We ran AM05 on Nb2CN in #166 and found that its mean density of states in a window of roughly ±0.4 eV centred on E_F is 0.324 states/eV per atom.
When Ta replacing Nb (site 1 of 2) in Nb2VN3 in #187 (25% Ta) is calculated with WC, the mean density of states in a window of roughly ±0.4 eV centred on E_F is 0.199 states/eV per atom.
We ran LDA on MnCo3Si4 in #146 and found that its mean density of states in a window of roughly ±0.4 eV centred on E_F is 0.754 states/eV per atom and its maximum site-projected spin moment is 0.006 μB.
We ran LAK on KCu4S3 in #123 and found that its mean density of states in a window of roughly ±0.4 eV centred on E_F is 0.508 states/eV per atom.
When a neutral vacant Pt site in Fe2PtPd in #139 (32-atom cell) is calculated with TPSS, the mean density of states in a window of roughly ±0.4 eV centred on E_F is 0.739 states/eV per atom, the spin polarisation in the vicinity of the Fermi level is -53.40 %, the total magnetic moment per cell is 52.49 μB and the maximum site-projected spin moment is 2.955 μB.
When C replacing As (site 8 of 8) in Sc3B5As8 in #6 (1 in 16) is calculated with r2SCAN, the mean density of states in a window of roughly ±0.4 eV centred on E_F is 0.296 states/eV per atom.
When HfTaNbC3 in #107 is calculated with MS2, the mean density of states in a window of roughly ±0.4 eV centred on E_F is 0.309 states/eV per atom.
When a neutral vacant N site in ScTiN2 in #166 (28-atom cell) is calculated with PW91, the mean density of states in a window of roughly ±0.4 eV centred on E_F is 0.304 states/eV per atom.
When N substituting for Se (site 1 of 3) in Hf2Se3Te in P-3m1 (16.7% N) is calculated with PBE+D3(BJ), the mean density of states in a window of roughly ±0.4 eV centred on E_F is 0.392 states/eV per atom.
When P replacing Te (site 1 of 4) in WSTe in #156 (1 in 12) is calculated with PBE+D3(BJ) (remark: doubtful), the mean density of states in a window of roughly ±0.4 eV centred on E_F is 0.184 states/eV per atom.
We ran PBEsol on a neutral vacant Zn site (site 2 of 3) in γ-Co2Zn11 (26-atom cell) and found that its mean density of states in a window of roughly ±0.4 eV centred on E_F is 0.480 states/eV per atom, its spin polarisation in the vicinity of the Fermi level is -17.58 %, its total magnetic moment per cell is 1.601 μB and its maximum site-projected spin moment is 0.460 μB.
We ran PBE on a neutral O interstitial defect in Ti5Al2C3 MAX phase (40-atom cell) and found that its mean density of states in a window of roughly ±0.4 eV centred on E_F is 0.328 states/eV per atom.
We ran r2SCAN+D3(BJ)-ATM on MoWN2 in P3m1 and found that its mean density of states in a window of roughly ±0.4 eV centred on E_F is 0.349 states/eV per atom.
When a neutral vacant C site in Ti4HgPbC2 in #187 (32-atom cell) is calculated with optB88-vdW, the mean density of states in a window of roughly ±0.4 eV centred on E_F is 0.569 states/eV per atom.
When a neutral Ti antisite on the vanadium site in TiVCo2Si2 in #31 (24-atom cell) is calculated with optB86b-vdW, the mean density of states in a window of roughly ±0.4 eV centred on E_F is 0.796 states/eV per atom.
We ran PBEsol on fluorite-type PtGa2 in #225 (remark: doubtful) and found that its mean density of states in a window of roughly ±0.4 eV centred on E_F is 0.356 states/eV per atom.
When Ti3CN2 in #164 is calculated with r2SCAN, the mean density of states in a window of roughly ±0.4 eV centred on E_F is 0.364 states/eV per atom.
When a neutral vacant N site (next to 6 Zr) in TiZr2N3 in #164 (24-atom cell) is calculated with PBE, the mean density of states in a window of roughly ±0.4 eV centred on E_F is 0.407 states/eV per atom.
We ran PBE on Hf4WC5 in R-3m and found that its mean density of states in a window of roughly ±0.4 eV centred on E_F is 0.204 states/eV per atom.
When a neutral vacant Cl site (site 1 of 2) in a sheet of Sc4COCl4 (20-atom cell) is calculated with PW91, the mean density of states in a window of roughly ±0.4 eV centred on E_F is 0.368 states/eV per atom.
We ran r2SCAN+rVV10 on a neutral Se-on-Mo antisite in TiMoSe2Te2 in P3m1 (24-atom cell) and found that its mean density of states in a window of roughly ±0.4 eV centred on E_F is 0.520 states/eV per atom.
When Cd replacing Al (6-fold site) in delta-Pd2Al3 (1 in 18) is calculated with LDA, the mean density of states in a window of roughly ±0.4 eV centred on E_F is 0.265 states/eV per atom.
We ran PBEsol on Ga replacing Si (site 3 of 3) in Ta2Si3C5 in #160 (16.7% Ga) and found that its mean density of states in a window of roughly ±0.4 eV centred on E_F is 0.268 states/eV per atom.
When Al2Pd3 in #139 is calculated with PBE, the mean density of states in a window of roughly ±0.4 eV centred on E_F is 0.349 states/eV per atom.